Computed values

At the r2SCAN level, the (2 2 -1) monoclinic KYW surface (outermost layer a half-occupied layer of O, subsurface O, KWO, a half-occupied layer of O and YO, from the bulk band edges) shows an electron affinity of 3.8 eV. According to r2SCAN, the (0 1 0) Cu6Zn3Sn3Se4S8 surface (#8) (outermost layer Cu6S6, subsurface Zn3Sn3Se4S2, from the bulk band edges) has an electron affinity of 5.4 eV. According to HSE06, the (011) surface of Sr3MgGe2 (Ibam) (ending in Ge over Sr, from the bulk band edges) has an electron affinity of 2.8 eV. At the r2SCAN+U level, the (001) surface of Na2UO2(BO3) (Cmcm) (ending in half a plane of Na over O, from the bulk band edges) shows an electron affinity of 1.7 eV. According to r2SCAN, the (1 0 0) YBiCu2O2S2 surface (#99) (outermost layer YCuOS, subsurface BiCuOS, from the bulk band edges) has an electron affinity of 3.5 eV. According to r2SCAN, the (0 0 1) double perovskite tricalcium tungstate surface (outermost layer O, subsurface O and CaW, from the bulk band edges) has an electron affinity of 2.7 eV. According to r2SCAN, the (1 0 0) BaAl4Sb2O12 surface (#87) (outermost layer a half-occupied layer of Ba, subsurface 2 O, from the bulk band edges) has an electron affinity of 2.2 eV. According to r2SCAN, the (1 1 0) Cu2InAlSe4 surface (#82) (outermost layer Se, subsurface CuAl, from the bulk band edges) has an electron affinity of 4.6 eV.